Simulation summary

## LiCsSe [P-6m2]
RPA@r2SCAN results
remark: doubtful: it includes the strain energy of another functional's geometry
formation energy: -1.4 eV per atom